Q: What does GGA-PBEsol give for the (010) surface of CsNC [Amm2] (11.5 Å film)?
A: The conduction band minimum below the vacuum level is 1.45 eV.